Simulation summary

compound & space group & case & functional & color coordinate difference a* − b* \\
\hline
CrGa2 & C2/c & wavelength: 633, thickness: 10 & r²SCAN & 0.5 \\
Ru$_{5}$Si$_{3}$ & Pbam & - & r²SCAN & 3.7 \\
B2 TbSb & - & - & r²SCAN & 0.6 \\
Pr$_{3}$SnN & Pm-3m & - & r²SCAN & 5.4 \\
BiFeO & P2/c & - & r2SCAN+rVV10 & -3.2 \\
La$_{4}$Ge$_{2}$Bi & I-42d & - & r²SCAN & 2.1 \\
Hf$_{2}$NbMn$_{3}$ & P2$_{1}$/m & wavelength: 633, thickness: 10 & r²SCAN & 0.0 \\
La$_{5}$GaTe$_{4}$ & I4/m & wavelength: 633, thickness: 10 & GGA-PBEsol & 14.2 \\
KBaGa & P-3m1 & wavelength: 633, thickness: 10 & GGA-PBEsol & -13.9 \\
Ho$_{5}$Tl$_{2}$Sb$_{2}$ & Cmce & - & r²SCAN & 3.7 \\